DFT results

the gas-phase ion-pair formation e⁻ + HfF → Hf⁺ + F⁻ + e⁻ was studied in ωB97M-V//ωB97X-D3(BJ) (remark: not checked against measurements; includes a large, rough spin-orbit shift; spin-contaminated; an atom's spin-orbit lowering may be too small), where its thermodynamic energy threshold E_thr at 0 K equals 9.99 eV.